| Compound | Space group | System | Method | Remark | Result |
|---|---|---|---|---|---|
| non-crystalline InGaZnO4 formed by cooling at 3 kelvin per picosecond | - | O atom (neighbours Ga at 1.83 Å (which has 4 O), Zn at 2.11 Å (5 O), In at 2.24 Å (6 O), In at 2.33 Å (6 O)), no defects, quench #6 | r2SCAN ΔSCF | not checked against measurements; a learned potential made the glass | O 1s XPS binding energy shift vs. the mean over O atoms in the defect-free film -0.06 eV |
| InP | F-43m | In vacancy at the P core of the 90° Shockley partial, Burgers vector 1/6⟨112⟩, line along ⟨110⟩, glide plane (111), core structure: glide set, with the double-period reconstruction, one defect per 16.7 Å of line | HSE06 on r2SCAN geometries | not checked against measurements; a neighbour fills the vacancy at the core or in the bulk | most stable charge state at the dislocation core with the Fermi level at mid-gap -1 e; lowest-formation-energy charge state in the bulk crystal, EF at midgap 1 e; ε(+3/+1) − E_VBM in the bulk 0.39 eV; ε(+1/-3) − E_VBM in the bulk 1.08 eV |
| TiN(100) (clean surface) | - | surface Ti atom (bonded to 5 N, and to Si of the adsorbate; level with the adsorbate-free surface's top heavy atom) beside the adsorbed product of the step SiH3(NiPr2) → SiH3* + NiPr2*, adsorbate coverage of 0.86 per nm² | RPBE ΔSCF on r2SCAN+rVV10 geometries | its lab check passed, but had no case like this; its calibration, in a metal, may not carry over; the product may have lower forms | binding energy of the Ti 2p3/2 photoemission line (zero at the Fermi level, calibrated using one measured line) 454.85 eV |
| monoclinic P21/c HfO2 co-doped with Y (9.38%) and V (9.38%) on the cation sublattice | - | zero pressure, one Hf26Y3V3O64 SQS | HSE06 on r2SCAN+rVV10 geometries | not checked against measurements | energy difference from the polar Pca2_1 phase, E − E(Pca2_1) -33.1 meV per formula unit |
| monoclinic hafnium oxide | - | substitutional indium on the hafnium site next to substitutional niobium on the hafnium site, defect charge of 0 | r2SCAN | such values missed their lab check | initial-state ΔBE(O 1s) w.r.t. perfect crystal (one atom at r = 3.1 Å from defect center, 3rd highest value of 3 site types at this r) -0.29 eV; oxygen 1s initial-state chemical shift in binding energy, referenced to the perfect lattice, for the atom with the 2nd highest value among 3 distinct kinds lying 3.1 Å from the centre of the defect -0.10 eV; initial-state O 1s core-level binding-energy shift relative to the perfect crystal (single atom 3.1 Å from the defect center, highest value among 3 inequivalent sites at that distance) 0.46 eV; O 1s binding energy shift relative to defect-free bulk in the initial-state approximation (single atom 3.3 Å from the defect centre) 0.32 eV; O 1s binding energy shift relative to defect-free bulk in the initial-state approximation (single atom 3.8 Å from the defect centre) -0.11 eV; O 1s binding energy shift relative to defect-free bulk in the initial-state approximation (single atom 3.9 Å from the defect centre) 0.05 eV |
| the reaction SiI2CH3* → SiICH3* + I* on Si-terminated Mo5Si3(110) | - | - | harmonic transition-state theory on rev-vdW-DF2 | this method missed its lab check on barriers | decadic logarithm of the forward rate coefficient in s⁻¹ at 200 °C 11.0; decadic logarithm of the forward rate coefficient in s⁻¹ at 300 °C 11.3; decadic logarithm of the forward rate coefficient in s⁻¹ at 400 °C 11.5; log10 kb (s⁻¹ per site, unit coverages) at 300 °C 1.1 |
| amorphous In2O3 (a-In2O3) | - | O atom (bonded to 4 In at 2.14 to 2.20 Å), no defects, quench #6 | r2SCAN | such values missed their lab check; a learned potential made the glass | ¹⁷O quadrupolar coupling constant C_Q 1.45 MHz; asymmetry parameter η of the electric field gradient tensor 0.46 |
| cubic OsAl | No. 221 | vacancy-assisted iridium migration, substituting for Os, as a complex with a vacant Os site | RPBE on r2SCAN geometries | the same calculation in r2SCAN missed its lab check; an upper bound | diffusion activation energy at constant vacancy concentration 2.75 eV |
| OH-terminated MgO(111) with a bridging OH density of 13.1 nm⁻² | - | Cl atom (bonded to B; accepting 2 H bonds from O; one of 3 alike) of intact adsorbed BCl3, adsorbate coverage of 1.09 per nm² | r2SCAN on r2SCAN+rVV10 geometries | a bond of the surface opens | ground-state Bader charge of Cl -0.72 e; Bader charge of Cl with the core hole (hole charge included) 0.02 e; extra electrons in the adsorbate's Bader volumes with the core hole relative to the ground state (overestimate of charge transfer) 0.16; peak-to-peak variation of the initial-state chlorine 2p3/2 shift among like atoms 0.16 eV |
| ligand substitution in water (C3H2O4²⁻ + [Mo(H2O)6]³⁺ ⇌ [Mo(C3H2O4)(H2O)4]⁺ + 2 H2O) | - | ligand, in any protonation state: malonate | ωB97M-V/SMD//B3LYP-D4 with no outer waters | this method missed its lab check; the method's mean absolute error on like measurements is 9.3 log units | log10 of the complex formation constant at 25 °C 24.0; standard Gibbs free energy change for the reaction at 25 °C -136.9 kJ mol⁻¹ |
| hydroxylated (0001) surface of α-quartz SiO2 with 9.7 geminal Si-OH groups per nm² | - | etch step (*O)SiF3 + CH3F(g) → *OCH3 + SiF4(g) (CH3F breaking the last Si-O back bond; once the site has reacted with 1 HF), A_cell = 1.44 nm² | r2SCAN+rVV10 | - | change in zero-point energy upon adsorption, before reaction 0.02 eV |
| the reaction Ti(CH3)2Cp2* + H* → Ti(CH3)2(Cp)* + CpH* on Si/Ti-terminated Ti5Si3(0001) | - | - | harmonic transition-state theory on RPBE//rev-vdW-DF2 | the program warned about an electronic state; a much lower path may exist; only an estimate, as no saddle converged | log₁₀(k1/s⁻¹), forward step, per site with θ = 1 for each adsorbed reactant, T = 200 °C -11.4; log₁₀(k1/s⁻¹), forward step, per site with θ = 1 for each adsorbed reactant, T = 300 °C -7.2; log₁₀(k1/s⁻¹), forward step, per site with θ = 1 for each adsorbed reactant, T = 400 °C -4.2; log10 kb (s⁻¹ per site, unit coverages) at 300 °C -8.0 |
| F-doped amorphous In-Ga-O (one F_O, In:Ga = 1:1) | - | - | HISS | a learned potential made the glass; not checked against measurements; the sites that gave a value needn't be typical | standard deviation over sites of the Fermi level, counted upwards from the conduction band minimum, at which the ion takes two electrons and parts into a neutral O vacancy and a distant ion (charge +1) 0.26 eV |
| oxygen vacancy in amorphous In–Ga–Zn–O (In:Ga:Zn = 5:1:3) | - | mean of 4 O sites, each with 3 In + 1 Zn nearest neighbours, EF = CBM, against ½O2 | HSE06 | a learned potential made the glass; not checked against measurements; some of its traps are shallow in r2SCAN, and may ionise in a larger cell | defect formation energy, q = 0 3.31 eV |
| hydrogen interstitial near the interface of nitrided SiO2 on polar 4H-SiC surfaces | - | defect 0.3 Å deep in amorphous SiO2 from interface no. 2, nitridated SiO2 on the C face of (000-1) 4H-SiC, bonding to 1 N at net charge +1 and 1 C at -1 | HSE06 | one site in one model; a metastable level; includes a wider rearrangement of the stack; its rebonding leaves an atom further out short of a bond; this method missed its lab check | position of the +1/0 charge transition level relative to the valence-band maximum of 4H-SiC 1.68 eV; +1/0 transition level below the CBM of 4H-SiC 1.45 eV; thermodynamic transition level ε(+1/0) relative to the valence band maximum of amorphous SiO2 3.95 eV; trap depth below the conduction band of amorphous SiO2, +1/0 transition 3.52 eV; position of the 0/-1 charge transition level relative to the valence-band maximum of 4H-SiC 1.50 eV; 0/-1 transition level below the CBM of 4H-SiC 1.64 eV |
| a-In–Ga–Zn–O with cation ratio In:Ga:Zn = 1:3:6 | - | In atom (bonded to 5 O; 2.45 Å from the defect) at an O vacancy (charge +2; the missing O was bonded to 1 In and 3 Zn; nearest metals Zn at 2.0 Å, Zn at 2.0 Å, In at 2.4 Å, Zn at 2.5 Å and Zn at 2.9 Å) | LAK on r2SCAN geometries | such values missed their lab check, which had only other elements; a learned potential made the glass | nuclear quadrupole interaction constant C_Q(¹¹⁵In) -186 MHz |
| a-In–Ga–Zn–O with cation ratio In:Ga:Zn = 1:1:2 | - | O atom (bonded to 1 Ga and 3 Zn; 2.55 Å from the defect) at an O vacancy with one H 2.1 Å away (charge -1; as H on metal; the missing O was bonded to 1 Ga and 3 Zn; the metals nearest to the vacant site are Ga at 1.5 Å, Zn at 1.7 Å, Zn at 1.8 Å, Zn at 2.0 Å and Zn at 3.3 Å) | LAK on r2SCAN geometries | such values missed their lab check; a learned potential made the glass; it may ionize in a larger cell; metals trap two of the electrons, and in HSE06 such forms are almost never as stable as charge +1 | ¹⁷O quadrupolar coupling constant C_Q -2.69 MHz |
| H2O* + O* → 2 OH* on the Rh(100) surface | - | - | harmonic transition-state theory on rev-vdW-DF2 | this method missed its lab check on barriers; a lower minimum than the products' lies just after the saddle; the saddle is mainly another motion than the bond's breaking | log10 kb (s⁻¹ per site, unit coverages) at 300 °C 10.1 |
| monoclinic zirconia | No. 14 | substitutional scandium on the zirconium site next to hydrogen in an interstitial position, charge +1, spin 1/2, about C1 symmetry, nucleus: H with 1 O at 0.98 Å and 1 Sc at 2.28 Å, part of the defect, 2.66 Å from the atom with the most spin | r2SCAN on HSE06 geometries | a lower, rearranged state exists | isotropic component of the ¹H hyperfine tensor 0.22 MHz; ¹H anisotropic hyperfine constant b (A∥ = a + 2b) 2.62 MHz; spin density integrated over the atom's Voronoi cell -0.001 electrons |
| Mg substituting for Co at the coincidence interface of Si-terminated CoSi2(111) with β-Si3N4(0001) | - | one solute atom per 0.49 nm², matched at 4:1 surface cells, rotated by 0°, Si3N4 strained by -1.2% and -1.2% | PBEsol | not checked against measurements; an idealized interface, with no sites tried inside the Si3N4; depends on the coverage, as the cell is narrow; the solute relaxes over 1 Å off that site | segregation energy from its most stable form, off the lattice sites beside an empty Co site, in bulk CoSi2 (negative if bound) (most stable site) -2.18 eV |
| missing aluminum atom near the interface of Al0.5Ga0.5N coherently grown on GaN(0001) | - | 6.0 Å into the Al0.5Ga0.5N from interface 2, the N-face (000-1) of GaN against Al0.5Ga0.5N, site bonded to 4 N | HSE06 | one site in one model; a metastable level; the defect moves or rebonds away from this site; a broken-symmetry spin state; this method missed its lab check | Et − Ev (+2/+1), GaN 0.63 eV; depth of the (+2/+1) level below the GaN conduction band minimum 2.58 eV; Et − Ev (+2/+1), Al0.5Ga0.5N 1.10 eV; depth of the (+2/+1) level below the Al0.5Ga0.5N conduction band minimum 3.05 eV |
| Cr at the Σ13 (31-40)[0001] symmetric tilt grain boundary in hcp Ru | - | one solute atom per 0.83 nm² | r2SCAN | this method missed its lab check | minimum segregation energy over all sites, relative to a substitutional site in bulk Ru (negative if bound) -0.34 eV |
| gaseous Rh(CO)(PF3) | - | name: carbonyl(trifluorophosphine)rhodium | G0W0@ωB97X-D3(BJ)//ωB97X-D3(BJ) | not checked against measurements | ionization energy of occupied level 19, counted from the highest, degenerate levels grouped 34.8 eV; ionization energy of occupied level 20, counted from the highest, degenerate levels grouped 38.0 eV; ionization energy of occupied level 21, counted from the highest, degenerate levels grouped 39.5 eV |
| reaction Si3H8* → SiH3SiH2* + SiH3* on Si-terminated tetragonal MoSi2(112) precovered with 3.6 (Cp) per nm² | - | slab cell with a surface area of 1.65 nm² | harmonic transition-state theory on r2SCAN+rVV10//rev-vdW-DF2 | the same calculation in rev-vdW-DF2 missed its lab check on clean surfaces' barriers; the layer rearranges into a higher form than its reference, and a lower one may exist; the barrier may be too high, as the path starts above the reactants' lowest state; the search may have missed a lower arrangement of the layer | log10 kb (s⁻¹ per site, unit coverages) at 300 °C -1.9 |
| aqueous Ti-O scission with H3PO4 as the etching species (Ti(OH)F2-OTi(OH)3 cluster for TiO2) | - | 3 added explicit waters, c(etchant) = 1 mol/L, via initial addition of the new group to the metal | r2SCAN-D4/SMD//B3LYP-D4 | this method missed its lab check; includes the metal's uptake of water; the metal may hold too few waters; forms with a further bridge, which can be much lower, were left out | relative Gibbs energy of IM3 (bond unbroken, new non-aqua ligand on the metal center, separated reactants = 0, 25 °C) -36.6 kJ mol⁻¹; ΔG(TS4) vs. separated reactants (Ti–O cleavage, 25 °C) -10.1 kJ mol⁻¹; free energy of the product complex with respect to the isolated reactants at 25 °C -33.1 kJ mol⁻¹ |
| 2H-tungsten diselenide | No. 194 | substitutional oxygen on the selenium site next to a vacant selenium site, 2H polytype, at the measured lattice, charge -1, Cs but nearly C3v symmetry, local vibrational mode: the 3rd highest of 3 | RPBE | - | harmonic wavenumber 462 cm⁻¹ |
| zinc-blende ZnS | - | substitutional tantalum on the zinc site, optimal growth conditions for doping, Ta at -0.25 eV and Zn at -0.12 eV on a chemical-potential scale where the pure elements are 0 | r2SCAN with HSE06 band edges | not checked against measurements | formation energy (charge +2, Fermi level at VBM) -0.75 eV; formation energy (charge +1, Fermi level at VBM) 0.49 eV; formation energy (charge 0, Fermi level at VBM) 3.48 eV; formation energy (charge -1, Fermi level at VBM) 6.89 eV; formation energy (charge -2, Fermi level at VBM) 10.62 eV; formation energy (charge -3, Fermi level at VBM) 14.54 eV |
| β-silicon nitride | No. 176 | substitutional bismuth on the silicon site, net charge 0, electron spin 1/2, roughly Cs local symmetry | HSE06 | this charge is never the stable one | integrated spin density summed over all Bi sites 0.21 electrons; integrated spin density summed over all N sites 0.75 electrons; integrated spin density summed over all Si sites 0.04 electrons |
| amorphous ternary oxide containing gallium and zinc in a mole ratio of 1 to 2 | - | O atom (bonded to 2 Ga and 2 Zn; 3.63 Å from the defect) at an O vacancy holding two H (charge +2; as one H on metal and a hydroxyl; the missing O was bonded to 1 Ga and 3 Zn; nearest metals Ga at 1.7 Å, Zn at 2.1 Å, Zn at 2.3 Å, Zn at 2.9 Å and Ga at 3.4 Å) | r2SCAN | not checked against measurements; a learned potential made the glass; without the cell's charged background, about 0.2 eV higher per unit of positive charge; with the core hole its sign may differ | initial-state O 1s core-level binding energy shift relative to the O average in the defect-free film 0.87 eV; O 1s binding energy shift in the initial-state approximation, relative to the same atom without the defect 0.15 eV |
| RuCl2(CO)3 adsorbed on Al-terminated RuAl(100) precovered with 3.7 Cl per nm² | - | slab cell with a surface area of 1.07 nm² | rev-vdW-DF2 | the search may have missed a lower arrangement of the layer | net QTAIM charge on the adsorbate -1.71 e; ΔΦ (after minus before adsorption) -0.38 eV; upper end of the adsorbate's harmonic vibrational spectrum 2053 cm⁻¹ |
| amorphous ternary oxide containing indium and gallium in a mole ratio of 1 to 2 | - | Ga atom (bonded to 4 O at 1.85 to 1.88 Å), no defects, quench #8 | r2SCAN | such values missed their lab check; a learned potential made the glass | ⁷¹Ga NMR quadrupolar coupling parameter C_Q 12.3 MHz; asymmetry parameter η of the electric field gradient tensor 0.09 |
| rutile TiO2 | P42/mnm | Hg on Ti's site, charge -2, atom: Ti with 6 O at 1.86 to 2.00 Å, 3.0 Å from the defect | PBEsol ΔSCF on r2SCAN geometries | such values missed their lab check, which had only other elements | Ti 2p BE shift vs. pristine crystal -0.34 eV |